Simulation summary

## β-Si3N4(0001) terminated with 6.0 NH2 and 6.0 NH groups per nm², reaction N-W(NtBu)2(NMe2)* + NH3 + NH3 → N-W(NtBu)2(NH2)* + HNMe2 + NH3 (co-reactant's ligand exchange; following N-H* + W(NtBu)2(NMe2)2 → N-W(NtBu)2(NMe2)* + HNMe2; the grafted W is bonded to one NH of the surface), 1.50 nm² supercell
r2SCAN+rVV10 results
remark: charges from the smooth valence density
atoms-in-molecules (Bader) charge on the reacting tungsten in the activated complex: 2.48 e